Relaxed structures from a DFT study of interstitial H near the interface of HfO2 on GaN(0001)

They can include metastable forms and reference structures, such as a clean host or a free molecule. Learned potentials proposed many of the starting structures, and made any amorphous part.

A periodic cell (Ga75H5Hf36N75O73, net moment 1 μB), relaxed in HSE06:
264
Lattice="11.4785 0 0 -0.4415 11.47 0 0.3635 -0.1144 23.3649" pbc="T T T"
N 6.723 0.42 0.083
N 8.953 2.599 0.081
N 5.78 3.376 0.078
N 2.571 3.974 0.111
N 10.979 4.72 0.149
N 4.894 6.385 0.116
N 1.839 7.023 0.141
N 10.252 7.871 0.095
N 0.997 10.252 0.113
N 0.574 1.587 0.185
N 7.001 8.634 0.205
N 4.168 9.344 0.214
N 8.011 5.635 0.269
N 9.333 10.925 0.328
N 3.67 0.977 0.363
Ga 4.375 4.568 0.716
Ga 0.557 8.427 0.699
Ga 8.82 9.076 0.721
Ga 8.487 0.843 0.785
Ga 10.736 2.908 0.818
Ga 7.55 3.785 0.775
Ga 1.263 5.259 0.796
Ga 9.836 6.106 0.821
Ga 5.842 10.076 0.842
Ga 2.8 10.594 0.764
Ga 5.394 1.624 0.868
Ga 2.249 2.198 0.895
Ga 6.633 6.859 0.941
Ga 3.557 7.606 0.889
Ga -0.334 11.385 0.986
N 7.577 3.812 2.748
N 4.447 4.573 2.714
N 0.515 8.392 2.702
N 8.883 9.134 2.721
N 8.471 0.761 2.751
N 5.382 1.539 2.8
N 2.271 2.255 2.829
N 10.68 3 2.786
N 1.359 5.315 2.758
N 9.778 6.1 2.775
N 6.665 6.855 2.844
N 3.58 7.619 2.814
N 5.828 9.974 2.795
N 2.733 10.665 2.756
N -0.373 11.414 2.882
Ga 6.714 0.272 3.425
Ga 3.612 0.976 3.403
Ga 8.904 2.534 3.406
Ga 5.799 3.334 3.389
Ga 2.7 4.056 3.395
Ga 11.086 4.799 3.403
Ga 8.02 5.586 3.419
Ga 4.889 6.333 3.424
Ga 1.799 7.103 3.391
Ga 10.226 7.894 3.374
Ga 7.133 8.664 3.407
Ga 4.059 9.416 3.401
Ga 0.985 10.139 3.418
Ga 9.311 10.91 3.408
Ga 0.506 1.746 3.459
N 5.807 3.308 5.344
N 10.217 7.885 5.344
N 6.705 0.237 5.367
N 3.606 0.987 5.354
N 0.5 1.761 5.4
N 8.902 2.526 5.37
N 2.711 4.06 5.353
N 11.093 4.816 5.366
N 8.008 5.59 5.369
N 4.91 6.352 5.371
N 1.815 7.11 5.354
N 7.134 8.646 5.365
N 4.049 9.402 5.359
N 0.957 10.161 5.37
N 9.327 10.924 5.363
Ga 8.466 0.736 6.009
Ga 5.375 1.51 5.964
Ga 2.28 2.266 5.975
Ga 10.662 3.043 6.027
Ga 7.576 3.803 5.989
Ga 4.477 4.57 5.985
Ga 1.381 5.327 5.991
Ga 9.777 6.103 5.99
Ga 6.679 6.869 6
Ga 3.581 7.626 5.994
Ga 0.496 8.383 6
Ga 8.894 9.147 6.016
Ga 5.811 9.918 5.995
Ga 2.725 10.673 5.99
Ga 11.097 11.435 5.99
N 11.536 -0.014 7.944
N 5.386 1.492 7.905
N 2.283 2.265 7.922
N 7.583 3.795 7.942
N 4.492 4.568 7.929
N 9.752 6.096 7.946
N 5.804 9.909 7.945
N 2.721 10.676 7.939
N 8.469 0.722 7.963
N 10.672 3.051 8.003
N 1.395 5.318 7.952
N 6.671 6.874 7.963
N 3.574 7.624 7.959
N 0.491 8.401 7.952
N 8.894 9.153 7.977
Ga 3.622 0.998 8.53
Ga 5.808 3.271 8.528
Ga 2.733 4.042 8.537
Ga 6.692 0.214 8.577
Ga 0.533 1.752 8.585
Ga 8.893 2.505 8.575
Ga 11.096 4.858 8.625
Ga 7.994 5.592 8.574
Ga 4.902 6.354 8.588
Ga 1.808 7.116 8.597
Ga 10.201 7.875 8.632
Ga 7.126 8.66 8.627
Ga 4.044 9.406 8.589
Ga 0.943 10.188 8.555
Ga 9.355 10.926 8.632
H 0.017 6.608 9.548
N 6.698 0.2 10.524
N 3.642 1.006 10.455
N 8.888 2.48 10.546
N 5.814 3.253 10.455
N 2.764 4.035 10.477
N 7.979 5.586 10.527
N 4.031 9.417 10.546
N 0.936 10.196 10.492
N 0.567 1.758 10.56
N 4.882 6.353 10.556
N 1.814 7.12 10.607
N 10.175 7.893 10.619
N 7.111 8.677 10.581
N 9.377 10.938 10.598
N 11.1 4.836 10.674
Ga 7.548 3.782 11.046
Ga 2.369 2.264 11.119
Ga 10.669 3.007 11.069
Ga 4.526 4.526 11.113
Ga 1.472 5.272 11.141
Ga 6.668 6.892 11.138
Ga 0.47 8.454 11.126
Ga 2.707 10.718 11.078
Ga 11.58 -0.024 11.247
Ga 8.438 0.669 11.158
Ga 5.394 1.489 11.154
Ga 3.581 7.658 11.194
Ga 9.694 6.117 11.305
Ga 8.863 9.172 11.343
Ga 5.77 9.941 11.262
O 10.593 2.773 12.918
O 7.517 3.678 12.916
O 4.8 4.225 12.94
O 2.065 5.267 12.949
H 8.834 9.266 12.898
O 2.505 11.024 12.861
O 5.363 1.272 12.955
O 2.499 2.387 13.013
O 6.406 6.89 12.98
O 0.635 8.629 12.996
O 0.337 0.081 13.118
O 8.304 0.61 13.082
O 9.253 6.24 13.075
O 3.399 7.867 13.078
O 5.65 9.919 13.124
Hf 8.813 2.465 13.897
Hf 1.544 7.048 13.891
Hf 0.698 1.931 13.98
Hf 6.44 5.097 14.081
Hf 3.918 0.825 14.162
Hf 5.146 8.036 14.182
Hf 3.35 4.345 14.338
Hf 1.23 10.203 14.334
O 4.709 6.033 14.612
Hf 6.881 11.083 14.611
O 11.445 5.992 14.685
O 8.988 4.095 15.046
Hf 9.435 6.188 15.01
O 6.816 9.009 14.982
O 1.876 0.808 15.146
O 1.486 3.415 15.193
O 3.083 10.46 15.168
O 10.462 1.836 15.36
O 3.976 2.529 15.449
O 2.421 5.916 15.422
O 5.571 0.384 15.541
O 7.743 1.704 15.497
O 1.454 8.286 15.474
O 7.437 6.289 15.556
O 6.024 4.087 15.769
O 11.328 10.164 15.797
O 8.542 10.738 15.865
O 4.29 8.383 16.107
O 9.69 7.944 16.224
Hf 0.703 4.952 16.325
Hf 10.721 0.183 16.673
Hf 6.019 2.222 16.692
Hf 7.843 8.873 16.661
Hf 9.381 3.143 16.893
O 9.986 5.266 16.854
Hf 4.195 10.39 16.855
Hf 2.531 2.216 17.04
Hf 2.986 7.128 17.002
O 6.234 10.164 17.144
Hf 0.002 8.587 17.169
O 4.659 5.863 17.312
O 2.438 4.346 17.353
Hf 6.684 5.46 17.409
O 0.849 1.214 17.545
O 0.738 6.598 17.498
O 7.547 3.45 17.566
O 11.382 3.615 17.614
O 3.553 0.519 17.707
O 6.921 7.499 17.886
O 2.063 8.896 17.862
O 9.811 1.444 18.03
O 4.431 2.826 18.098
O 10.632 10.201 18.184
O 6.118 0.919 18.344
O 8.2 9.577 18.671
Hf 3.833 4.732 18.796
O 8.416 5.797 18.821
O 4.42 9.849 18.849
Hf 10.383 5.622 18.859
O 3.073 6.716 19.069
O 10.451 7.647 19.115
Hf 11.534 2.263 19.192
O 5.873 4.843 19.239
Hf 6.38 10.567 19.167
O 2.135 2.738 19.324
Hf 4.343 1.151 19.611
O 10.079 3.722 19.643
Hf 7.906 7.589 19.709
Hf 2.856 8.92 19.717
Hf 9.651 10.478 19.948
O 11.41 0.562 20.304
O 8.365 0.166 20.43
O 6.437 8.911 20.432
O 2.339 10.699 20.369
O 5.723 0.064 20.736
O 5.558 2.504 20.69
O 1.369 5.115 20.769
O 1.358 7.889 20.851
O 3.912 4.701 20.95
O 9.044 8.736 20.985
Hf 6.164 4.407 21.148
O 10.072 5.898 21.067
O 4.004 7.922 21.128
O 6.889 6.459 21.177
O 11.159 9.866 21.247
O 2.959 1.476 21.322
O 11.679 2.846 21.289
O 7.938 3.411 21.275
Hf 10.845 7.83 21.293
Hf 2.144 3.34 21.432
Hf 2.644 6.436 21.434
Hf 7.102 1.339 21.496
Hf 1.445 -0.058 21.614
Hf 10.002 3.924 21.674
Hf 5.782 8.022 22.065
H 8.27 5.757 22.644
H 3.979 0.967 22.711
H 9.803 10.809 22.685

A periodic cell (Ga75H5Hf36N75O73, charge -1), relaxed in HSE06:
264
Lattice="11.4785 0 0 -0.4415 11.47 0 0.3635 -0.1144 23.3649" pbc="T T T"
N 6.723 0.417 0.085
N 8.952 2.594 0.075
N 5.782 3.369 0.072
N 2.571 3.971 0.106
N 10.977 4.718 0.141
N 4.894 6.381 0.107
N 1.838 7.022 0.134
N 10.251 7.87 0.093
N 0.997 10.251 0.112
N 0.573 1.583 0.177
N 6.999 8.633 0.202
N 4.17 9.342 0.208
N 8.008 5.632 0.265
N 9.331 10.924 0.326
N 3.671 0.973 0.359
Ga 4.377 4.565 0.714
Ga 0.556 8.426 0.701
Ga 8.818 9.076 0.724
Ga 8.486 0.841 0.793
Ga 10.734 2.905 0.816
Ga 7.55 3.781 0.776
Ga 1.263 5.257 0.793
Ga 9.834 6.104 0.82
Ga 5.841 10.072 0.848
Ga 2.801 10.591 0.765
Ga 5.394 1.62 0.872
Ga 2.248 2.194 0.892
Ga 6.631 6.858 0.942
Ga 3.557 7.604 0.885
Ga -0.337 11.384 0.987
N 7.577 3.806 2.743
N 4.45 4.573 2.707
N 1.359 5.313 2.748
N 0.514 8.393 2.694
N 8.88 9.135 2.717
N 8.471 0.76 2.755
N 5.382 1.536 2.8
N 2.269 2.249 2.822
N 10.678 2.998 2.778
N 9.774 6.099 2.766
N 6.66 6.856 2.841
N 3.579 7.618 2.806
N 5.827 9.971 2.798
N 2.737 10.662 2.752
N -0.376 11.417 2.879
Ga 6.715 0.268 3.433
Ga 3.611 0.974 3.407
Ga 8.907 2.533 3.416
Ga 5.799 3.331 3.392
Ga 2.702 4.052 3.389
Ga 11.084 4.798 3.402
Ga 8.013 5.583 3.416
Ga 4.884 6.333 3.431
Ga 1.797 7.103 3.39
Ga 10.224 7.893 3.374
Ga 7.134 8.662 3.418
Ga 4.058 9.411 3.411
Ga 0.984 10.143 3.416
Ga 9.311 10.907 3.419
Ga 0.504 1.75 3.468
N 5.807 3.304 5.343
N 2.719 4.051 5.334
N 1.809 7.112 5.339
N 10.215 7.886 5.33
N 6.708 0.234 5.373
N 3.608 0.985 5.353
N 0.497 1.771 5.404
N 8.908 2.527 5.377
N 11.09 4.82 5.351
N 7.991 5.586 5.353
N 4.899 6.354 5.374
N 7.137 8.644 5.371
N 4.047 9.395 5.366
N 0.959 10.176 5.356
N 9.328 10.92 5.37
Ga 11.539 -0.027 6
Ga 8.471 0.736 6.021
Ga 5.376 1.508 5.97
Ga 2.281 2.267 5.98
Ga 7.575 3.802 5.994
Ga 4.476 4.568 5.989
Ga 1.387 5.321 5.981
Ga 9.763 6.103 5.982
Ga 6.67 6.866 6.008
Ga 3.561 7.62 6.023
Ga 0.495 8.395 5.992
Ga 8.903 9.137 6.044
Ga 5.81 9.912 6.008
Ga 2.725 10.671 5.997
Ga 10.666 3.064 6.059
N 5.389 1.488 7.909
N 2.289 2.254 7.924
N 7.577 3.784 7.943
N 4.502 4.562 7.931
N 1.437 5.281 7.903
N 9.688 6.09 7.901
N 0.495 8.46 7.911
N 2.729 10.681 7.942
N 11.534 0.009 7.951
N 8.475 0.723 7.972
N 10.68 3.096 8.027
N 6.645 6.876 7.967
N 3.53 7.614 7.982
N 8.914 9.133 7.997
N 5.802 9.902 7.954
Ga 3.625 0.994 8.535
Ga 5.81 3.266 8.532
Ga 2.739 4.037 8.53
Ga 0.943 10.204 8.549
Ga 6.696 0.209 8.579
Ga 0.525 1.78 8.59
Ga 8.912 2.517 8.577
Ga 7.975 5.591 8.564
Ga 4.873 6.36 8.592
Ga 1.698 7.089 8.64
Ga 7.141 8.654 8.632
Ga 4.033 9.389 8.594
Ga 9.362 10.91 8.638
Ga 11.12 4.986 8.677
Ga 10.264 7.809 8.674
H 0.048 6.604 9.319
N 6.697 0.201 10.527
N 3.642 1.006 10.462
N 5.812 3.253 10.461
N 2.758 4.04 10.479
N 7.982 5.588 10.525
N 0.934 10.187 10.495
N 0.569 1.754 10.571
N 8.886 2.48 10.553
N 4.885 6.354 10.565
N 7.105 8.679 10.589
N 4.033 9.421 10.556
N 9.376 10.942 10.607
N 11.091 4.813 10.736
N 1.837 7.128 10.671
N 10.144 7.918 10.671
Ga 7.55 3.788 11.041
Ga 2.367 2.27 11.116
Ga 10.668 3.004 11.078
Ga 4.521 4.529 11.111
Ga 1.454 5.283 11.143
Ga 6.672 6.891 11.132
Ga 0.458 8.435 11.126
Ga 2.701 10.714 11.076
Ga 11.583 -0.03 11.245
Ga 8.439 0.673 11.151
Ga 5.395 1.49 11.155
Ga 3.586 7.662 11.206
Ga 9.708 6.123 11.306
Ga 5.77 9.941 11.261
Ga 8.853 9.18 11.368
O 10.589 2.743 12.932
O 7.515 3.677 12.918
O 4.806 4.229 12.944
H 8.756 9.332 12.921
O 2.512 11.019 12.867
O 5.369 1.274 12.96
O 2.508 2.38 13.019
O 2.078 5.258 12.964
O 6.404 6.893 12.983
O 0.637 8.635 13.012
O 0.347 0.074 13.126
O 8.299 0.614 13.082
O 9.227 6.232 13.084
O 3.409 7.882 13.107
O 5.656 9.925 13.132
Hf 8.81 2.465 13.892
Hf 1.555 7.049 13.878
Hf 0.705 1.924 13.977
Hf 6.446 5.101 14.073
Hf 3.921 0.824 14.159
Hf 5.153 8.034 14.188
Hf 3.355 4.349 14.338
Hf 1.235 10.199 14.332
O 4.713 6.033 14.621
Hf 6.885 11.077 14.596
O 11.447 5.994 14.685
O 8.995 4.093 15.046
Hf 9.436 6.185 15.007
O 6.818 9.009 14.992
O 1.88 0.809 15.157
O 1.491 3.41 15.2
O 3.087 10.461 15.175
O 10.466 1.831 15.371
O 2.421 5.917 15.429
O 5.581 0.381 15.54
O 7.75 1.707 15.505
O 3.985 2.523 15.456
O 1.461 8.275 15.483
O 7.439 6.289 15.562
O 6.032 4.088 15.768
O -0.146 10.16 15.799
O 8.547 10.736 15.869
O 4.295 8.387 16.121
O 9.692 7.943 16.229
Hf 0.703 4.952 16.321
Hf 10.727 0.182 16.672
Hf 6.023 2.224 16.684
Hf 7.848 8.877 16.665
Hf 9.382 3.137 16.889
O 9.983 5.258 16.858
Hf 4.204 10.397 16.856
Hf 2.53 2.215 17.034
Hf 2.987 7.134 16.997
Hf 0.002 8.585 17.166
O 6.238 10.162 17.157
O 4.663 5.864 17.313
O 2.438 4.346 17.355
Hf 6.689 5.459 17.407
O 0.719 6.59 17.513
O 0.854 1.206 17.553
O 7.549 3.45 17.569
O 11.387 3.605 17.606
O 3.555 0.52 17.71
O 6.929 7.5 17.891
O 2.055 8.892 17.869
O 9.815 1.438 18.036
O 4.433 2.828 18.1
O 10.637 10.197 18.187
O 6.117 0.918 18.342
O 8.204 9.582 18.676
Hf 3.836 4.734 18.793
O 8.418 5.793 18.823
Hf 10.387 5.624 18.855
O 4.419 9.854 18.854
O 3.074 6.717 19.066
O 10.425 7.649 19.122
Hf 11.536 2.262 19.19
O 5.875 4.845 19.241
Hf 6.382 10.569 19.174
O 2.136 2.737 19.325
Hf 4.349 1.158 19.607
O 10.086 3.726 19.641
Hf 7.919 7.59 19.708
Hf 2.856 8.921 19.717
Hf 9.654 10.48 19.949
O 11.411 0.564 20.308
O 8.367 0.171 20.435
O 6.44 8.91 20.431
O 2.338 10.694 20.376
O 5.726 0.069 20.74
O 5.563 2.508 20.689
O 1.369 5.114 20.766
O 1.354 7.886 20.845
O 3.912 4.703 20.948
O 9.043 8.745 20.995
Hf 6.166 4.412 21.148
O 10.073 5.899 21.069
O 4.004 7.921 21.126
O 6.897 6.46 21.174
O 11.163 9.867 21.246
O 2.962 1.476 21.32
O 11.681 2.847 21.288
O 7.941 3.417 21.273
Hf 10.842 7.833 21.297
Hf 2.147 3.339 21.429
Hf 2.644 6.436 21.43
Hf 7.104 1.345 21.503
Hf 1.445 -0.057 21.619
Hf 10.005 3.926 21.674
Hf 5.785 8.022 22.064
H 8.266 5.753 22.641
H 3.982 0.964 22.708
H 9.799 10.809 22.683
